With r²SCAN, we obtain for Y2AgAu6 (C2/m) a nearest neighbours (Au–Au) of 2.85 Å, a nearest neighbours (Ag–Au) of 2.89 Å and a nearest neighbours (Y–Au) of 2.94 Å.
Calculations on CrVO4 (P2/c) with r2SCAN+U yield a mean Bader basin volume (Cr) of 7.5 Å³, a mean Bader basin volume (V) of 6.2 Å³ and a mean Bader basin volume (O) of 11.0 Å³.
With r²SCAN, we obtain for CaLaPdPt (Amm2) an elastic constant (C44) of 23.0 GPa, an elastic constant (C55) of 37.2 GPa and an elastic constant (C66) of 29.2 GPa.
Calculations on In8GaSn6 (R-3) with r²SCAN yield a states at Fermi level with spin-orbit coupling of 0.40 per eV per atom.